Computed values

formula & symmetry & system & method & interatomic distance of the most elongated Zr-B neighbor pair at 0% applied shear strain [Å] & interatomic distance of the most elongated Zr-B neighbor pair at 1.4% applied shear strain [Å] & interatomic distance of the most elongated Zr-B neighbor pair at 3.5% applied shear strain [Å] & interatomic distance of the most elongated Zr-B neighbor pair at 7% applied shear strain [Å] & interatomic distance of the most elongated Zr-B neighbor pair at 10.5% applied shear strain [Å] & interatomic distance of the most elongated Zr-B neighbor pair at 14% applied shear strain [Å] \\
\hline
ZrB$_{2}$ & P6/mmm & AlB2-type structure, in shear on (10-11) along [-12-10], other stresses relaxed & DFT (r2SCAN) & 2.549 & 2.564 & 2.589 & 2.632 & 2.682 & 2.734 \\